First-principles data

FeCo5Au2N2 (#139); PET-OMat-S (machine-learned potential); volume: 11.3 Å³/atom
Hf3PtS7Se (#156); rev-vdW-DF2; volume: 21.4 Å³/atom
NiBiNO (#129), at a pressure of 6 GPa; r²SCAN; volume: 12.8 Å³/atom
Te2O2SeS (#6), -1% biaxial strain parallel to (001); rev-vdW-DF2 (remark: doubtful: it relaxed to a cell whose proportions differ from the given one's by over 8%); volume: 18.9 Å³/atom
ordered Mo1.5W1.5Sn (#148); r²SCAN; volume: 16.6 Å³/atom
CeSi2 (#141); PET-OMat-S (machine-learned potential); volume: 19.7 Å³/atom
LiCd2InSe4 (#121); PBEsol; volume: 27.1 Å³/atom
YRu3AlP (#187); PBEsol; volume: 15.9 Å³/atom